r²SCAN+rVV10 predicts that a (0 0 1)-oriented surface of cesium europium bromide CsEuBr$_{3}$ (space group Pnma) (2 Br termination above Br) has a surface energy per unit area of 0.32 J/m^2.

r²SCAN+rVV10 gives a (1 0 $\bar{2}$)-oriented surface of bismuth scandium sulfide BiScS$_{3}$ (space group P2$_{1}$/m) (S (out of ScS) termination above BiS, Sc (out of ScS) and S) a surface energy per unit area of 0.49 J/m^2.